Calculated properties

formula, case, functional, remark, result
amorphous Si3N4 with 4.3 NH2 and 4.3 NH per nm², "C atom (in a molecule with no bond to the surface; bonded to H and 2 O) of intact adsorbed HCOOH, coverage 0.86 per nm²", r²SCAN ΔSCF on r²SCAN+rVV10 geometries, "not checked against measurements; one small patch, and a learned potential made the glass; the surface is metastable, as it has a lower form", initial-state part of the C 1s shift (relative to C bonded to H and 2 O in gaseous HCOOH) -1.05 eV
substitutional Ni on the Te site in freestanding 2H-MoTe2 monolayer, -, DFT-HSE06, "may be a broken-symmetry spin state; such sites, shapes and spins missed their lab check", net spin moment (charge 0) 0.0 μB
manganese-containing Σ = 7 (321)[-111] symmetrical tilt boundary in face-centred cubic Rh, "substituting for Rh, 3.7 solute atoms per nm²", LDA + Landauer transport, the same calculation in r2SCAN missed its lab check on pure metals' clean boundaries; what a magnetic solute adds depends strongly on the functional; may not be converged, specific resistance added to the clean boundary's 0.098 fΩ m²; specific resistance 0.603 fΩ m²; mean electron reflection probability 58.1 %; Landauer conductance per area 0.9630 ×10¹⁵ S/m²
bcc W(110) / 1 atomic plane of bcc Mo(110) / bcc W(110) junction, "listed from the bottom up, strained by up to 0.4%, close-packed rows parallel", DFT-PBEsol, the same calculation in r2SCAN missed its lab check; an idealized interface, work of adhesion (between the Mo and the upper W) 6.78 J/m²
N(CH3)3 transfer from adsorbed AlH3(N(CH3)3) to the Al-terminated Al3Ta(110) surface (leaving adsorbed AlH3), -, RPBE//rev-vdW-DF2, this method puts whole depositions too far uphill, reaction energy (each species adsorbed separately) -0.22 eV
bare Mo(110) slab, "C atom (in C4H12NSi; bonded to 3 H and Si; C-Si 1.90 Å) of reacted SiMe3(NMe2) (split into C4H12NSi (on Mo) and CH3 (on Mo)), coverage 0.89 per nm²", r²SCAN+rVV10, other products may be lower, shortest bond length C-H 1.09 Å; longest bond length C-H 1.10 Å; height above the adsorbate-free surface's top heavy atom 3.7 Å
"HF(ads) on a-Al2O3, OH site density 7.2 /nm²", "coverage 0.90 per nm², reacted: split into F (on Al) and H (on O), 1 F-H bond opened", HSE06-D3//r²SCAN+rVV10, "not checked against measurements; one small patch, and a learned potential made the glass; the surface is metastable, as it has a lower form; other products may be lower", reactive adsorption energy from the gas (negative if exothermic) -0.96 eV
aqueous-phase H2O2 oxidation of the SiH2(OH)-Si(OH)3 cluster model of Si at its Si-Si bond, "3 further explicit waters, etchant at 1 mol/L, an alternative to the lowest path found, multistep oxidation", PBE0-D3(BJ)/SMD//B3LYP-D4, this method missed its lab check, Gibbs energy barrier at 25 °C (largest rise from the reactants or any minimum reached first) 74.7 kJ/mol
"initially bare Cu(111), after adsorbing 9.1 I per nm²", "reaction I(g) → I(surface), 0.66 nm² cell", RPBE//r²SCAN+rVV10, "r2SCAN+rVV10 missed its lab check; a rebuilt layer, which a real surface needn't reach", mean reaction energy (from zero up to this coverage) -1.67 eV
reaction NH* + O* → OH* + N* on Si-terminated CoSi2(111) precovered with 5.4 SiCl per nm², 1.12 nm² cell, r²SCAN+rVV10//rev-vdW-DF2, "not checked against measurements; the products may have a lower form, or attract", reaction energy (each species adsorbed separately) 0.81 eV
H2* → 2 H* on C2H5-precovered Ru(10-15) (5.9 C2H5/nm²), 1.35 nm² cell, harmonic transition-state theory on r²SCAN+rVV10//rev-vdW-DF2, "the same calculation in rev-vdW-DF2 missed its lab check on clean surfaces' barriers; the layer rearranges into a lower form than its reference; the barrier may be too high, as the path starts above the reactants' lowest state; counts from the reactant's rearranged layer; the top may be too high, as its layer is in a higher form than the reactant's; the search may have missed a lower arrangement of the layer", "log10 of the backward rate constant in s⁻¹ (300 °C, per site at unit coverages) -0.5"
amorphous In-Zn oxide (In:Zn = 1:3), "Zn atom (bonded to 4 O; 3.82 Å from the defect) at an O vacancy (charge 0; the missing O was bonded to 1 In and 3 Zn; nearest metals Zn at 1.7 Å, In at 1.9 Å, Zn at 1.9 Å, Zn at 2.2 Å and Zn at 3.0 Å)", DFT-r2SCAN, such values missed their lab check; a learned potential made the glass; it may ionize in a larger cell, quadrupole coupling C_Q of ⁶⁷Zn -20.8 MHz; field-gradient asymmetry η 0.66
amorphous Ga-Zn oxide (Ga:Zn = 1:1), "O atom (bonded to 4 Zn; 3.59 Å from the defect) at an O vacancy (charge 0; the missing O was bonded to 1 Ga and 2 Zn; nearest metals Ga at 1.4 Å, Zn at 1.6 Å, Zn at 2.2 Å, Ga at 3.1 Å and Ga at 3.5 Å)", LAK on r²SCAN geometries, such values missed their lab check; a learned potential made the glass, quadrupole coupling C_Q of ¹⁷O -2.39 MHz
amorphous In-Zn-O with In:Zn = 5:1, "In atom (neighbours O at 2.04, 2.10, 2.17, 2.25, 2.25 and 2.34 Å; nearest metal Zn at 2.98 Å; 3.95 Å from the defect) at an O vacancy holding two H (charge +1; as two H on metals; the missing O was bonded to 4 In and 1 Zn; nearest metals Zn at 1.9 Å, In at 2.4 Å, In at 2.6 Å, In at 2.8 Å and In at 2.8 Å)", DFT-r2SCAN, a learned potential made the glass; the structure isn't a minimum in HSE06; this method's Ga and In couplings were 30 to 70% too small in two measured radicals; the isotropic part lacks core polarization; this form is never the stable one in HSE06, isotropic ¹¹⁵In hyperfine coupling -21.1 MHz; principal ¹¹⁵In hyperfine value (smallest in size) -20.6 MHz; principal ¹¹⁵In hyperfine value (middle in size) -21.0 MHz; principal ¹¹⁵In hyperfine value (largest in size) -21.7 MHz
wurtzite-structure AlN containing 12.5 at.% calcium and 12.5 at.% silicon relative to total cations, "stress-free, one quasi-random Al36Ca6Si6N48 cell, lowest unconstrained path found for polarization reversal in 48 formula units", DFT-r2SCAN, not checked against measurements, switching barrier 64.7 meV per formula unit
adsorbed HBr on bare Ta(110), "coverage 0.81 per nm², intact", r²SCAN+rVV10, "this method missed its lab check; at best metastable, as a reacted form is lower in r2SCAN+rVV10", adsorption energy (negative if bound) -0.44 eV
amorphous InGaZnO4 (cooled at 270 K/ps), "O atom (bonded to 2 In, 1 Ga and 1 Zn; 2.69 Å from the defect) at an O vacancy holding one H (charge -1; as H on metal; the missing O was bonded to 2 In and 1 Ga; nearest metals Ga at 1.6 Å, In at 2.1 Å, In at 2.7 Å, Ga at 3.5 Å and Ga at 3.6 Å)", DFT-r2SCAN, "such values missed their lab check; a learned potential made the glass; it may ionize in a larger cell; metals trap two of the electrons, and in HSE06 such forms are almost never as stable as charge +1", quadrupole coupling C_Q of ¹⁷O 3.80 MHz; field-gradient asymmetry η 0.75
gas-phase reaction AlMe2(OiPr) + HF → AlMe2F + iPrOH, -, transition-state theory on r²SCAN-D4//PBE0-D3(BJ), not checked against measurements; the reactants first form a complex; the barrier from the reactants' complex may be much higher; at the collision or kT/h limit, log10 of the rate per molecule in s⁻¹ under 100 Pa of the co-reactant (200 °C) 7.0
gas-phase dissociation Ru(cod)(CO)3⁺ → Ru(cod)(CO)2⁺ + CO, "cod: 1,5-cyclooctadiene", ωB97M-V//ωB97X-D3(BJ), not checked against measurements, dissociation energy at 0 K 0.99 eV
gas-phase reaction PH2(NCO) → PH + HNCO, -, ωB97M-V//PBE0-D3(BJ), not checked against measurements; the products need a change of spin, activation enthalpy at 298 K (one step) 266.0 kJ/mol; Gibbs energy of activation at 298 K and 1 bar (one step) 265 kJ/mol; Gibbs energy of activation at 500 K and 1 bar (one step) 264 kJ/mol; Gibbs energy of activation at 700 K and 1 bar (one step) 263 kJ/mol
gaseous YHEt2⁻, "doublet, rearranged, anion of: diethylhydridoyttrium", ωB97X-D3(BJ), -, shortest Y-H distance 2.063 Å; shortest Y-C distance 2.385 Å
gas-phase abstraction Si(CH3)3(N(CH3)2) + H → Si(CH2)(CH3)2(N(CH3)2) + H2, -, PBE0-D3(BJ)//ωB97X-D3(BJ), -, reaction enthalpy at 298 K -5.2 kJ/mol
the reaction CH3CC* → CH2CC* + H* on Si-terminated TaSi2(10-12), -, rev-vdW-DF2, this method missed its lab check, activation barrier from the adsorbed reactant 1.35 eV
loss of Cl⁻ from GeCl(OH)2 on gas-phase electron attachment to leave neutral Ge(OH)2, -, ωB97M-V//ωB97X-D3(BJ), not checked against measurements, thermochemical threshold energy at 0 K -1.80 eV